First-principles data

[r²SCAN] tetragonal RuRh4In5 (space group No. 123): shear elastic modulus = 70.5 GPa, modulus of elasticity = 186 GPa, Poisson's ratio σ = 0.32, density = 11 g/cm3, bulk modulus (K) = 174 GPa, universal anisotropy index A^U = 0.60
[r²SCAN] monoclinic Ba3Pt2Sn4 (space group No. 12): stiffness matrix element C44 = 21.0 GPa, stiffness matrix element C55 = 18.1 GPa, stiffness matrix element C66 = 25.4 GPa, stiffness matrix element C15 = 3.9 GPa, stiffness matrix element C25 = -12.7 GPa, stiffness matrix element C35 = -2.8 GPa
[r²SCAN] hexagonal Mg3CoAl3Si2 (space group No. 189): Co 3d PDOS at E_F (states/eV/Co atom) = 0.34, Al 3p PDOS at E_F (states/eV/Al atom) = 0.15, Si 3p PDOS at E_F (states/eV/Si atom) = 0.43
[r²SCAN+U+rVV10] monoclinic RbAgMnCl5 (space group No. 15): V_zz at the Rb nucleus = 2.64 ×10²¹ V/m², Rb quadrupolar asymmetry parameter η_Q = 0.34, magnitude of e²qQ/h at the Rb site = 8.51 MHz, maximum rubidium nuclear quadrupole resonance (NQR) frequency = 4.34 MHz, V_zz at the Ag nucleus = -6.21 ×10²¹ V/m², Ag quadrupolar asymmetry parameter η_Q = 0.81
[HSE] LiPb2OsO6 (space group P21/c): calculated band gap in one spin channel = 0.88 eV
[r²SCAN+rVV10 shifted to the HSE06 gap] Ba4AsSe2I (space group P2/m): static index of refraction (electronic only) = 2.43, electronic part of the relative permittivity (ε_el) = 5.88, RI at 589 nm = 2.56, long-wavelength birefringence = 0.085, birefringence at 589 nm = 0.204, threshold energy for direct absorption of 1 per micrometer = 1.20 eV
[r²SCAN+rVV10] orthorhombic Cs2MgInSb2 (space group No. 72): In 5s PDOS at E_F (states/eV/In atom) = 0.27, In 5p PDOS at E_F (states/eV/In atom) = 0.042, Sb 5s PDOS at E_F (states/eV/Sb atom) = 0.006, Sb 5p PDOS at E_F (states/eV/Sb atom) = 0.16
[HSE] tetragonal YAgF4 (space group No. 123): calculated band gap = 4.77 eV
[r²SCAN] tetragonal Pd9In2Bi (space group No. 123): average interband ε₂ between 800 and 2500 nm = 41
[r²SCAN+rVV10] rhombohedral CaAgSeI (space group No. 166): electron effective mass m* = 0.39 mₑ
[r²SCAN] ZrMn4Al (space group F-43m): number of 4d electrons per zirconium atom in filled states = 3.3, mean energy of the filled zirconium 4d states measured from the Fermi level = -2.11 eV, number of 3d electrons per manganese atom in filled states = 5.8, mean energy of the filled manganese 3d states measured from the Fermi level = -2.43 eV, number of 3p electrons per aluminum atom in filled states = 2.6, mean energy of the filled aluminum 3p states measured from the Fermi level = -3.13 eV
[r²SCAN] MnPd8Zn2 (space group Immm): average Bader volume of Mn = 10.8 Å³, average Bader volume of Pd = 16.6 Å³, average Bader volume of Zn = 10.8 Å³
[r²SCAN] triclinic CrCoIr3 (space group No. 2): N(E_F) with SOC = 0.73 per eV per atom, cohesive energy with SOC = 5.54 eV per atom
[r²SCAN] orthorhombic ScZr5Cu6 (space group No. 71): volume = 17.2 Å^3/atom
[r²SCAN] orthorhombic Sc4C2Se (space group No. 63): volume = 16.1 Å^3/atom
[r²SCAN+rVV10] trigonal NiTeSe (space group No. 156): shear elastic modulus = 27.6 GPa, modulus of elasticity = 72.0 GPa, Poisson's ratio σ = 0.30, density = 7.29 g/cm3, bulk modulus (K) = 52.9 GPa, universal anisotropy index A^U = 3.1; vs experiment: NiTeSe (kitkaite, P-3m1): density 7.19 g/cm³ (calculated from cell)
[r²SCAN] rhombohedral Hf4AuC2N (space group No. 166): volume = 14.2 Å^3/atom
[HSE] tetragonal LaCmO2Cl2 (space group No. 99): calculated minimum direct band gap = 5.73 eV, calculated E_g (with SOC) = 5.07 eV
[r²SCAN] monoclinic MnGeOTe (space group No. 11): hole eff. mass (b direction) = 0.17 mₑ, m_h* along a = 0.49 mₑ, hole effective mass along the c axis = 9.1 mₑ
[HSE] monoclinic Sb2Te2O7 (space group No. 12): calculated minimum direct band gap = 3.49 eV, calculated E_g (with SOC) = 3.41 eV, calculated SOC-corrected minimum direct gap = 3.43 eV
[r²SCAN] rhombohedral ScNi3Al9 (space group No. 155): Drude plasma frequency = 3.30 eV, rms electron group velocity at E_F = 6.30 ×10⁵ m/s, product of resistivity and mean free path = 29.4 ×10⁻¹⁶ Ω m², minimum plasma frequency = 2.92 eV, maximum Drude plasma frequency = 3.48 eV, ρλ product along the best axis = 26.5 ×10⁻¹⁶ Ω m²
[r²SCAN] hexagonal CrP (space group No. 194): resistivity–mean free path product along the worst axis = 44.5 ×10⁻¹⁶ Ω m²
[r²SCAN+rVV10] LiSrHoSe3 (space group C2/m) (remark: 4f levels left out): calculated minimum direct band gap = 1.92 eV
[r²SCAN] tetragonal Ta2Ni9Zn (space group No. 123): V_zz at the Ta nucleus = 1.88 ×10²¹ V/m², Ta quadrupolar asymmetry parameter η_Q = 0.00, magnitude of e²qQ/h at the Ta site = 144 MHz, maximum tantalum nuclear quadrupole resonance (NQR) frequency = 30.9 MHz, V_zz at the Zn nucleus = 0.40 ×10²¹ V/m², Zn quadrupolar asymmetry parameter η_Q = 0.00
[r²SCAN+rVV10] monoclinic Co(SCN)2 (space group No. 12): shortest C–N distance = 1.17 Å, shortest C–S distance = 1.64 Å, shortest Co–N distance = 1.84 Å
[r²SCAN+rVV10] triclinic C22H27CoO6Ti (space group No. 1): stiffness matrix element C45 = 0.4 GPa, stiffness matrix element C46 = 0.2 GPa, stiffness matrix element C56 = -0.8 GPa
[r²SCAN] monoclinic LaCoIr (space group No. 12): highest spin moment in any atom-centred sphere = 1.74 Bohr magnetons, E(best non-AM order) − E(best AM order) = -128 meV per magnetic atom
[r²SCAN] rhombohedral FeNiCu2 (space group No. 160): resistivity–mean free path product along the worst axis = 17.4 ×10⁻¹⁶ Ω m²
[r²SCAN] monoclinic KH3Se2O8 (space group No. 14): m_e* (6° from [101]) = 0.71 mₑ, electron m* (∥ b) = 0.75 mₑ, m_e* (12° from [10−1]) = 0.78 mₑ
[r²SCAN] Sr2Au4InGe3 (space group P-4m2): shortest Au–Ge distance = 2.52 Å, shortest Au–In distance = 2.75 Å, shortest Sr–Ge distance = 3.41 Å
[r²SCAN] tetragonal Ti4WAl3 (space group No. 123): N(E_F) = 0.82 per eV per atom
[r²SCAN] orthorhombic CoCr2SeS3 (space group No. 44): m_h* along a = 0.49 mₑ, hole eff. mass (b direction) = 0.90 mₑ, hole effective mass along the c axis = 1.0 mₑ